DFT results

compound, space group, theory, remark, result
Fe2CoNi3, "P-3m1, #164", MACE-MPA-0 (machine-learned potential), -, Hill-averaged shear modulus G_H 81.18 GPa; polycrystalline Young's modulus (Hill) 212.7 GPa; C11 311.3 GPa; C12 126.0 GPa; C13 107.9 GPa; C33 374.0 GPa
MnPt5Ni6, "Cmmm, #65", DFT (r2SCAN), doubtful, Hill-averaged shear modulus G_H 90.51 GPa; polycrystalline Young's modulus (Hill) 238.2 GPa; Poisson's ratio from the Hill-averaged bulk and shear moduli 0.316; isotropic aggregate V_P 4.780 km s⁻¹; polycrystalline transverse sound velocity 2.479 km s⁻¹; Debye temperature Θ_D from the average sound velocity 351.4 K
CaScCu2Ga2, "P-3m1, #164", PET-OMAD-S (machine-learned potential), -, Hill-averaged shear modulus G_H 40.69 GPa; polycrystalline Young's modulus (Hill) 101.8 GPa; C11 163.8 GPa; C12 51.40 GPa; C13 29.48 GPa; C33 94.69 GPa
HfAuAg, "P4/nmm, #129", PET-OMAD-S (machine-learned potential), -, Hill-averaged shear modulus G_H 48.16 GPa; polycrystalline Young's modulus (Hill) 128.8 GPa; C11 166.6 GPa; C12 132.3 GPa; C13 102.7 GPa; C33 180.6 GPa
CdBeHg2Te4, "I-42m, #121", PET-MAD-S 1.6 (machine-learned potential), -, Hill-averaged shear modulus G_H 17.89 GPa; polycrystalline Young's modulus (Hill) 47.20 GPa; C11 59.13 GPa; C12 35.79 GPa; C13 36.16 GPa; C33 57.02 GPa
CuSnSb2, "I-42d, #122", PET-OMAD-S (machine-learned potential), -, Hill-averaged shear modulus G_H 5.69 GPa; polycrystalline Young's modulus (Hill) 16.46 GPa; C11 54.07 GPa; C12 49.60 GPa; C13 49.98 GPa; C33 57.89 GPa
AgIn2PSe2, "I-4m2, #119", DFT (PBEsol), -, Hill-averaged shear modulus G_H 18.32 GPa; polycrystalline Young's modulus (Hill) 49.70 GPa; C11 88.91 GPa; C12 34.09 GPa; C13 49.79 GPa; C33 74.61 GPa
VWAl, "P3m1, #156", MACE-MPA-0 (machine-learned potential), -, Hill-averaged shear modulus G_H 77.41 GPa; polycrystalline Young's modulus (Hill) 207.6 GPa; C11 347.5 GPa; C12 159.6 GPa; C13 141.9 GPa; C33 379.4 GPa
PdPt2Si2, "P4/mbm, #127", PET-OMat-S (machine-learned potential), -, Hill-averaged shear modulus G_H 35.69 GPa; polycrystalline Young's modulus (Hill) 100.6 GPa; C11 235.0 GPa; C12 156.8 GPa; C13 165.7 GPa; C33 215.4 GPa
YGa4ScN6, "C2/m, #12", PET-MAD-S 1.6 (machine-learned potential), -, Hill-averaged shear modulus G_H 108.9 GPa; polycrystalline Young's modulus (Hill) 279.3 GPa; largest normal-mode wavenumber at the simulation cell's Brillouin-zone center 697.6 1/cm; Poisson's ratio from the Hill-averaged bulk and shear moduli 0.282; isotropic aggregate V_P 7.458 km s⁻¹; polycrystalline transverse sound velocity 4.108 km s⁻¹
Hg2Zn3Se3Te2, "R3m, #160", DFT (PBEsol), -, Hill-averaged shear modulus G_H 18.94 GPa; polycrystalline Young's modulus (Hill) 50.64 GPa; C11 78.71 GPa; C12 37.50 GPa; C13 35.22 GPa; C33 93.14 GPa
Fe2CoNi5, "Cmmm, #65", PET-OMat-S (machine-learned potential), -, Hill-averaged shear modulus G_H 95.45 GPa; polycrystalline Young's modulus (Hill) 242.1 GPa; largest normal-mode wavenumber at the simulation cell's Brillouin-zone center 279.3 1/cm; alloy formation enthalpy from the Cmmm parent compounds Co3Ni5 and Fe3Ni5 -34.89 meV atom⁻¹; Poisson's ratio from the Hill-averaged bulk and shear moduli 0.268; isotropic aggregate V_P 5.865 km s⁻¹
MgCd2Zn2Se5, "R3m, #160", MACE-MPA-0 (machine-learned potential), -, Hill-averaged shear modulus G_H 16.99 GPa; polycrystalline Young's modulus (Hill) 45.36 GPa; C11 73.33 GPa; C12 33.51 GPa; C13 28.74 GPa; C33 83.19 GPa
RhCo2, "P4/nmm, #129", SevenNet-l3i5 (machine-learned potential), -, Hill-averaged shear modulus G_H 103.6 GPa; polycrystalline Young's modulus (Hill) 273.4 GPa; C11 358.6 GPa; C12 140.4 GPa; C13 239.9 GPa; C33 362.9 GPa
Sr4Zn, I4/mmm, PET-OMat-S (machine-learned potential), -, Hill-averaged shear modulus G_H 9.04 GPa; polycrystalline Young's modulus (Hill) 22.40 GPa; Poisson's ratio from the Hill-averaged bulk and shear moduli 0.239; isotropic aggregate V_P 2.914 km s⁻¹; polycrystalline transverse sound velocity 1.706 km s⁻¹; Debye temperature Θ_D from the average sound velocity 158.9 K
Fe5CoPd4, "Pmmm, #47", PET-OMat-S (machine-learned potential), -, Hill-averaged shear modulus G_H 46.75 GPa; polycrystalline Young's modulus (Hill) 120.8 GPa; largest normal-mode wavenumber at the simulation cell's Brillouin-zone center 237.2 1/cm; Poisson's ratio from the Hill-averaged bulk and shear moduli 0.292; isotropic aggregate V_P 4.087 km s⁻¹; polycrystalline transverse sound velocity 2.216 km s⁻¹
Y2Pd6Si, "R-3m, #166", PET-MAD-S 1.6 (machine-learned potential), -, Hill-averaged shear modulus G_H 41.57 GPa; polycrystalline Young's modulus (Hill) 113.1 GPa; C11 188.7 GPa; C12 95.37 GPa; C13 114.4 GPa; C33 193.1 GPa
Ta3V2Ni, "Cmmm, #65", PET-OMat-S (machine-learned potential), -, Hill-averaged shear modulus G_H 44.81 GPa; polycrystalline Young's modulus (Hill) 124.5 GPa; largest normal-mode wavenumber at the simulation cell's Brillouin-zone center 234.7 1/cm; alloy formation enthalpy from the Cmmm parent compounds V5Ni and Ta5Ni -10.79 meV atom⁻¹; Poisson's ratio from the Hill-averaged bulk and shear moduli 0.389; isotropic aggregate V_P 4.419 km s⁻¹
V2TiMoO8, "Cmm2, #35", PET-OMat-S (machine-learned potential), -, Hill-averaged shear modulus G_H 95.41 GPa; polycrystalline Young's modulus (Hill) 247.9 GPa; Poisson's ratio from the Hill-averaged bulk and shear moduli 0.299; isotropic aggregate V_P 8.374 km s⁻¹; polycrystalline transverse sound velocity 4.484 km s⁻¹; Debye temperature Θ_D from the average sound velocity 672.5 K
GaB2As3, Cm, PET-OMat-S (machine-learned potential), -, Hill-averaged shear modulus G_H 73.14 GPa; polycrystalline Young's modulus (Hill) 176.0 GPa; Poisson's ratio from the Hill-averaged bulk and shear moduli 0.203; isotropic aggregate V_P 6.141 km s⁻¹; polycrystalline transverse sound velocity 3.747 km s⁻¹; Debye temperature Θ_D from the average sound velocity 481.1 K
CsRbNb2N4, F-43m, BEEF-vdW, -, Hill-averaged shear modulus G_H 30.07 GPa; polycrystalline Young's modulus (Hill) 81.55 GPa; C11 119.0 GPa; C12 81.88 GPa; C44 41.57 GPa; largest normal-mode wavenumber at the simulation cell's Brillouin-zone center 1041 1/cm
CuV2F12, "P-1, #2", rVV10, -, Hill-averaged shear modulus G_H 12.90 GPa; polycrystalline Young's modulus (Hill) 32.27 GPa; maximum local spin moment 0.729 Bohr magnetons; Poisson's ratio from the Hill-averaged bulk and shear moduli 0.251
PbCd3Se2S2, "Cm, #8", PET-MAD-S 1.6 (machine-learned potential), -, Hill-averaged shear modulus G_H 12.22 GPa; polycrystalline Young's modulus (Hill) 32.79 GPa; largest normal-mode wavenumber at the simulation cell's Brillouin-zone center 307.2 1/cm; alloy formation enthalpy from the Cm parent compounds PbCd3S4 and PbCd3Se4 -9.245 meV atom⁻¹; Poisson's ratio from the Hill-averaged bulk and shear moduli 0.342; isotropic aggregate V_P 2.985 km s⁻¹
WSnF5, "C2/c, #15", DFT-LDA, -, Hill-averaged shear modulus G_H 23.23 GPa; polycrystalline Young's modulus (Hill) 60.02 GPa; Poisson's ratio from the Hill-averaged bulk and shear moduli 0.292; isotropic aggregate V_P 3.400 km s⁻¹; polycrystalline transverse sound velocity 1.844 km s⁻¹; Debye temperature Θ_D from the average sound velocity 255.4 K
Ag6Al, "C2/m, #12", EAM (force field), -, Hill-averaged shear modulus G_H 29.91 GPa; polycrystalline Young's modulus (Hill) 81.53 GPa; Poisson's ratio from the Hill-averaged bulk and shear moduli 0.363; isotropic aggregate V_P 3.841 km s⁻¹; polycrystalline transverse sound velocity 1.781 km s⁻¹; Debye temperature Θ_D from the average sound velocity 232.4 K
Ba8Ca, I4/mmm, PET-MAD-S 1.6 (machine-learned potential), -, Hill-averaged shear modulus G_H 4.42 GPa; polycrystalline Young's modulus (Hill) 11.11 GPa; C11 17.65 GPa; C12 -1.15 GPa; C13 6.35 GPa; C33 9.73 GPa
Pd3NiSi2Ge2, Pm, PET-OMat-S (machine-learned potential), -, Hill-averaged shear modulus G_H 48.94 GPa; polycrystalline Young's modulus (Hill) 131.0 GPa; largest normal-mode wavenumber at the simulation cell's Brillouin-zone center 332.7 1/cm; alloy formation enthalpy from the Pm parent compounds Pd3NiGe4 and Pd3NiSi4 14.21 meV atom⁻¹; Poisson's ratio from the Hill-averaged bulk and shear moduli 0.339; isotropic aggregate V_P 5.021 km s⁻¹
GaAlBAs3, Cm, PET-OMAD-S (machine-learned potential), -, Hill-averaged shear modulus G_H 48.76 GPa; polycrystalline Young's modulus (Hill) 122.0 GPa; Poisson's ratio from the Hill-averaged bulk and shear moduli 0.251; Vickers hardness (empirical model) 7.363 GPa; isotropic aggregate V_P 5.561 km s⁻¹; polycrystalline transverse sound velocity 3.207 km s⁻¹
ordered Ta0.75Nb0.25P2, "P1, #1", MACE-MPA-0 (machine-learned potential), -, Hill-averaged shear modulus G_H 75.23 GPa; polycrystalline Young's modulus (Hill) 194.1 GPa; largest normal-mode wavenumber at the simulation cell's Brillouin-zone center 361.4 1/cm; alloy formation enthalpy from the C2/m parent compounds NbP2 and TaP2 -5.057 meV atom⁻¹; Poisson's ratio from the Hill-averaged bulk and shear moduli 0.290; isotropic aggregate V_P 5.766 km s⁻¹
MnRhNiGa, "F-43m, #216", MACE-MPA-0 (machine-learned potential), doubtful: the cell is unstable against strain in DFT, Hill-averaged shear modulus G_H 48.68 GPa; polycrystalline Young's modulus (Hill) 133.3 GPa; C11 190.9 GPa; C12 159.5 GPa; C44 98.96 GPa; Poisson's ratio from the Hill-averaged bulk and shear moduli 0.369
CoPtNi3Al3, P4mm, PET-OMat-S (machine-learned potential), -, Hill-averaged shear modulus G_H 62.85 GPa; polycrystalline Young's modulus (Hill) 168.6 GPa; C11 212.1 GPa; C12 153.0 GPa; C13 165.5 GPa; C33 201.2 GPa
SrCaSi, "P4/nmm, #129", DFT (PBEsol), -, Hill-averaged shear modulus G_H 20.55 GPa; polycrystalline Young's modulus (Hill) 51.48 GPa; C11 67.91 GPa; C12 5.00 GPa; C13 26.36 GPa; C33 63.70 GPa